PtSn₄ (Ccce) by AM05 → N(E) within ~0.2 eV of EF 0.347 states/eV per atom
magnesium germanium arsenide (P3m1) by DFT (LDA) → N(E) within ~0.2 eV of EF 0.269 states/eV per atom, ⟨vF⟩ 2.951 10⁵ m/s
Fe₂CoPd₂ (I4mm) by DFT-PBEsol (remark: doubtful) → N(E) within ~0.2 eV of EF 0.700 states/eV per atom, spin polarisation near the Fermi level -53.78 %
CoPtF₄ (Cmmm), on the lattice of CoNiF4 by DFT-PBE (remark: doubtful: the run may have ended in a false, metastable or unconverged electronic or spin state) → N(E) within ~0.2 eV of EF 0.349 states/eV per atom, spin polarisation near the Fermi level -89.97 %, max. atomic spin moment ms 2.402 μ_B
Na2MnNiO4 (I-4m2), -2.4% biaxial strain in the (100) plane, other dimensions held by DFT-PBE → N(E) within ~0.2 eV of EF 0.247 states/eV per atom, spin polarisation near the Fermi level 24.29 %, max. atomic spin moment ms 3.311 μ_B
Pt₂CuAl₆ (I4/mmm), +1.5% biaxial strain in the (001) plane, other dimensions held by r2SCAN+SOC → N(E) within ~0.2 eV of EF 0.354 states/eV per atom, energy difference ΔE with respect to the unstrained lattice 6.429 meV per atom, average in-plane stress (tensile positive) 3.928 GPa
Li₂AgAl (F4̄3m), on the lattice of Li2AgSn by PBEsol+D3(BJ) → N(E) within ~0.2 eV of EF 0.333 states/eV per atom, ⟨vF⟩ 9.785 10⁵ m/s
WCu (Cmmm), on the lattice of WAg by DFT-PBE → N(E) within ~0.2 eV of EF 0.717 states/eV per atom, ⟨vF⟩ 5.318 10⁵ m/s
RuSi₂ (Fm3̄m) by SCAN → N(E) within ~0.2 eV of EF 0.703 states/eV per atom, ⟨vF⟩ 5.972 10⁵ m/s
TaWS₂Se₂, free-standing 2D crystal by DFT-PBE → N(E) within ~0.2 eV of EF 0.471 states/eV per atom
InBNSb (Cm) by r2SCAN+rVV10 → N(E) within ~0.2 eV of EF 0.320 states/eV per atom, ⟨vF⟩ 7.052 10⁵ m/s
Lu₂AlAs₃ (P6̄m2) by DFT-PBEsol → N(E) within ~0.2 eV of EF 0.181 states/eV per atom
NiPd (R-3m) by DFT-PBE → N(E) within ~0.2 eV of EF 1.573 states/eV per atom, ⟨vF⟩ 2.574 10⁵ m/s, spin polarisation near the Fermi level -68.70 %, max. atomic spin moment ms 0.791 μ_B, direction-averaged ωp 6.008 eV, bare in-plane plasma frequency ωp,ab 6.193 eV
La₂Ni₂I (P6̄m2) by BLYP → N(E) within ~0.2 eV of EF 0.901 states/eV per atom
PdReSe₂Te₂ (Pm) by r2SCAN+rVV10 (remark: doubtful: the average over energy may be far from the value at the Fermi level itself, and can even change the other way) → N(E) within ~0.2 eV of EF 0.461 states/eV per atom
SnMoSe4 (P2/m) by DFT (LDA) → N(E) within ~0.2 eV of EF 0.582 states/eV per atom
Ni₃Sn₂Sb₂ (C2/m), +2% biaxial strain in the (001) plane, other dimensions held by DFT-r2SCAN → N(E) within ~0.2 eV of EF 0.424 states/eV per atom, energy difference ΔE with respect to the unstrained lattice 10.55 meV per atom, average in-plane stress (tensile positive) 4.388 GPa
Ca₂MnNbO₆ (P4/mmm) by DFT-r2SCAN → N(E) within ~0.2 eV of EF 0.094 states/eV per atom, spin polarisation near the Fermi level 55.77 %, max. atomic spin moment ms 3.607 μ_B
CoPd (R3̄m), at 3 GPa by AM05 → N(E) within ~0.2 eV of EF 1.097 states/eV per atom, ⟨vF⟩ 3.546 10⁵ m/s, spin polarisation near the Fermi level -73.90 %, max. atomic spin moment ms 1.875 μ_B; vs expt.: CoPd (phase not stated) at ambient pressure: ordered moment 2 μB (for Co, neutron diffraction)
ordered W₀.₅Mo₀.₅Ge₀.₅Si₁.₅ (Cm) by PW91 → N(E) within ~0.2 eV of EF 0.106 states/eV per atom
WIr₂Al (Fm3̄m) by DFT-r2SCAN → N(E) within ~0.2 eV of EF 1.266 states/eV per atom, ⟨vF⟩ 2.730 10⁵ m/s
D023 ZrAl3 (I4/mmm) by DFT-PBE → N(E) within ~0.2 eV of EF 0.270 states/eV per atom
L10 PtHg by DFT-PBE → N(E) within ~0.2 eV of EF 0.263 states/eV per atom, ⟨vF⟩ 10.66 10⁵ m/s, GH 33.46 GPa, E_VRH 93.33 GPa, C11 206.7 GPa, C12 102.9 GPa
CsCl-type InRh by revTPSS → N(E) within ~0.2 eV of EF 0.545 states/eV per atom, ⟨vF⟩ 4.095 10⁵ m/s
K₂AgMnF₆ (Fm3̄m) by LAK → N(E) within ~0.2 eV of EF 0.198 states/eV per atom, spin polarisation near the Fermi level 100 %, max. atomic spin moment ms 3.917 μ_B
TaWCN (Pmm2), +1.5% uniaxial strain along [001] by rev-vdW-DF2 → N(E) within ~0.2 eV of EF 0.092 states/eV per atom, energy difference ΔE with respect to the unstrained lattice 4.340 meV per atom, longitudinal stress in uniaxial tension (+) or compression (−) 8.666 GPa
SrFeNO₂ (P4/mmm) by DFT-r2SCAN → N(E) within ~0.2 eV of EF 0.434 states/eV per atom, spin polarisation near the Fermi level 52.68 %, max. atomic spin moment ms 2.914 μ_B
PtPdNi₂Si₄ (Pm), +1.6% biaxial strain in the (001) plane by DFT (LDA) → N(E) within ~0.2 eV of EF 0.249 states/eV per atom, energy difference ΔE with respect to the unstrained lattice 6.195 meV per atom, average in-plane stress (tensile positive) 4.455 GPa
KLaCr₂O₆ (P4/mmm), at 2 GPa by DFT-PBE → N(E) within ~0.2 eV of EF 0.488 states/eV per atom, spin polarisation near the Fermi level 99.89 %, max. atomic spin moment ms 1.558 μ_B
ε-Cu3Sn (Pmmn), +1.2% biaxial strain in the (001) plane by PBE+D3(BJ) → N(E) within ~0.2 eV of EF 0.265 states/eV per atom
RuFe₂Pd (P4/mmm) by DFT-PBEsol (remark: not the ground state) → N(E) within ~0.2 eV of EF 1.566 states/eV per atom, ⟨vF⟩ 2.021 10⁵ m/s, spin polarisation near the Fermi level -25.28 %, max. atomic spin moment ms 2.829 μ_B
CuRhAs (P-62m) by LAK → N(E) within ~0.2 eV of EF 0.384 states/eV per atom